Computed values

rev-vdW-DF2 run on HgPSe2S (#2) finished: calculated ΔE (lowest direct gap − fundamental gap, free-standing 1L) = 0.10 eV, single-layer E_vac − E_VBM (E_vac − EF for a metal) = 6.07 eV, work function difference ΔΦ between the two faces of a free-standing layer = 0.00 eV, calculated band gap shift of the free-standing single layer relative to the bulk = 0.56 eV, net magnetic moment per unit area of a freestanding monolayer = 0 μB per nm²